{"formula": "nickel (Ni)", "sg": "Fm-3m", "case": "tensile loading in the [111] direction, uniaxial stress state", "xc": "DFT-PBEsol", "bond length d of the most stretched Ni–Ni pair at a tensile strain of 0% [Å]": 2.450, "bond length d of the most stretched Ni–Ni pair at a tensile strain of 1% [Å]": 2.465, "bond length d of the most stretched Ni–Ni pair at a tensile strain of 2.5% [Å]": 2.487, "bond length d of the most stretched Ni–Ni pair at a tensile strain of 5% [Å]": 2.525, "bond length d of the most stretched Ni–Ni pair at a tensile strain of 7.5% [Å]": 2.564, "bond length d of the most stretched Ni–Ni pair at a tensile strain of 10% [Å]": 2.604}